DFT results

Calculations on an O vacancy with 2 N in place of 2 O beside it near the interface of orthorhombic Hf0.5Zr0.5O2(100) on amorphous SiO2 (0.3 Å from interface 1, on the orthorhombic Hf0.5Zr0.5O2 side) with HISS (remark: one site in one model; one charge is only metastable; the defect moves or rebonds away from this site; includes a wider rearrangement of the stack; the same calculation in HSE06 missed its lab check) yield a transition level above valence band of orthorhombic Hf0.5Zr0.5O2 (0/-1) of 7.76 eV.
With TASK, we obtain for an O vacancy plus Cl close to the interface between orthorhombic-phase Hf0.5Zr0.5O2(100) and amorphous Al2O3 (0.0 Å from interface 1 on the amorphous Al2O3 side) (remark: one site in one model; the same calculation in HSE06 missed its lab check) a transition level above valence band of orthorhombic Hf0.5Zr0.5O2 (+2/+1) of 0.59 eV, a transition level above valence band of orthorhombic Hf0.5Zr0.5O2 (+1/-1) of 4.84 eV and a transition level above valence band of orthorhombic Hf0.5Zr0.5O2 (-1/-2) of 5.13 eV.